InBiO4 (space group Cmmm), biaxial ε∥ = -1.5%, (001) plane by HSE06 -> cell volume per atom 13.0 Å³/atom
Na2LiRhH6 (space group Fm-3m) by PBEsol -> longitudinal wave velocity of the polycrystalline aggregate 5.497 km/s, speed of sound (shear waves, polycrystal) 3.416 km/s, Debye temperature from elastic constants 533.5 K
ordered IrPTe0.75S0.25 (space group R3) by BLYP -> calculated VBM–CBM gap 0.77 eV
ordered PbSe0.8Te0.2 (space group R3m) by LDA -> cell volume per atom 35.7 Å³/atom